Simulation summary

## F-43m ZnTe(110) on Fm-3m PbS(110), fit 3
r2SCAN+rVV10 with HSE06 band edges results
valence-band edge of ZnTe above that of PbS: -0.0210 eV
conduction-band edge of ZnTe above that of PbS: 1.57 eV